Calculated properties

compound  symmetry  case  functional  remark  result
Ca2Nb3Ge4  Pnma  -  r2SCAN  -  mean energy of a set of vacancies 1.97 eV
HfW2C2  R-3m  -  r2SCAN  -  bulk modulus 306 GPa
CoNi12Ga3  Im-3m  -  r2SCAN  -  largest atomic moment 2.23 μB; magnetisation 0.50 T; size of the spin polarisation at Fermi level 70 %; lead of parallel spins over the best other order 23 meV per magnetic atom
BaAc4NiS4  Pmmn  -  r2SCAN  -  volume 28.8 Å³ per atom
Cs2Ru8Ir4Al7Ge3Si2  I4/mmm  -  r2SCAN  -  volume 18.4 Å³ per atom
Ba3Fe2O8  C2/m  -  r2SCAN+U  -  bulk modulus 75 GPa
Ni43Au14Al2  P-3  -  r2SCAN  -  volume 12.4 Å³ per atom
W7Mo  R-3m  -  r2SCAN  -  net moment 0.00 μB per atom
AlGe7  P-43m  -  r2SCAN  -  theoretical band gap 0.00 eV
Hf5MoN6  C2/m  -  r2SCAN  -  bulk modulus 284 GPa
(0001)-oriented Ti2NbN4 surface  P-3m1  -  r2SCAN  on (0001), O next to Ti, H to N and Ti  barrier to splitting adsorbed H2O in r2SCAN 0.20 eV; transition-state energy for splitting H2O in r2SCAN -0.02 eV
LiSrMgGaSe4  I-4  As_Se  the study of a defect (r2SCAN, against HSE06's band edges)  -  defect's formation energy in mid-gap, under the growth that favours it 1.39 eV